P substituting for Si in low quartz (silicon(IV) oxide) (charge 0, spin 1/2, about C2 symmetry, nucleus: Si with 4 O at 1.60 to 1.62 Å, 4.5 Å from the atom with the most spin, mean of 2 alike) was studied in r²SCAN on HSE06 geometries (remark: this charge is never the stable one; the isotropic part lacks core polarization), where its isotropic hyperfine constant a(²⁹Si) equals 0.65 MHz and its anisotropic ²⁹Si hyperfine constant b (A∥ = a + 2b) equals -0.18 MHz.
Within r²SCAN on HSE06 geometries, a substitutional Te dopant in diamond cubic elemental silicon (space group No. 227) (charge +1, spin 1/2, about Td symmetry, nucleus: Si with 4 Si at 2.36 Å, 5.91 Å from the atom with the most spin, mean of 12 alike) (remark: probably depends on the cell's size; sensitive to the k-mesh; rough, as it's sensitive to the k-mesh; the isotropic part lacks core polarization) is found to have an isotropic hyperfine constant a(²⁹Si) of -4.69 MHz and an anisotropic ²⁹Si hyperfine constant b (A∥ = a + 2b) of -0.20 MHz.
The O vacancy in sinoite (disilicon dinitride oxide) (charge -1, spin 1/2, about C1 symmetry, nucleus: Si with 3 N at 1.79 to 1.83 Å and 1 Si at 2.38 Å, 2.38 Å from the atom with the most spin) was studied in HSE (remark: the isotropic part lacks core polarization), where its isotropic hyperfine constant a(²⁹Si) equals -1.43 MHz and its anisotropic ²⁹Si hyperfine constant b (A∥ = a + 2b) equals -17.8 MHz.
Within HSE, interstitial Si in 4H-SiC (space group P63mc) (4H polytype, charge -1, spin 1/2, about C1 symmetry, nucleus: Si with 2 C at 1.84 to 1.87 Å and 4 Si at 2.04 to 2.55 Å, part of the defect, 2.04 Å from the atom with the most spin) (remark: this charge is never the stable one; rough, as it's sensitive to the k-mesh; the isotropic part lacks core polarization) is found to have an isotropic hyperfine constant a(²⁹Si) of 2.31 MHz and an anisotropic ²⁹Si hyperfine constant b (A∥ = a + 2b) of -4.43 MHz.
Within DD-PBE0 on HSE06 geometries, the Si vacancy in zincblende SiGe (space group No. 216) (an ordered alloy, charge -1, spin 3/2, about Td symmetry, nucleus: Si with 4 Ge at 2.40 to 2.41 Å, 4.76 Å from the atom with the most spin, mean of 12 alike) (remark: the isotropic part lacks core polarization) is found to have an isotropic hyperfine constant a(²⁹Si) of 0.83 MHz and an anisotropic ²⁹Si hyperfine constant b (A∥ = a + 2b) of -0.13 MHz.
Within DD-PBE0 on HSE06 geometries, a C interstitial defect in beta-trisilicon tetranitride (space group No. 176) (charge -1, spin 1/2, about Cs symmetry, nucleus: Si with 4 N at 1.73 to 1.74 Å, 4.8 Å from the atom with the most spin, mean of 2 alike) (remark: the isotropic part lacks core polarization) is found to have an isotropic hyperfine constant a(²⁹Si) of -2.73 MHz and an anisotropic ²⁹Si hyperfine constant b (A∥ = a + 2b) of -0.26 MHz.